| formula | system | theory | radial distance R of the 3 nearest N atoms from Cr [angstrom] | spring constant along the Cr–N axis for each of the 3 nearest N atoms [eV/Å²] | Cr–N distance (4th nearest N atom) [angstrom] | Cr–N stretching force constant for the 4th nearest N atom [eV/Å²] |
|---|---|---|---|---|---|---|
| wurtzite GaN | Cr_Ga center, defect charge +1, spin magnetic moment 2 μB | r²SCAN | 1.88 | 10.5 | 1.89 | 9.9 |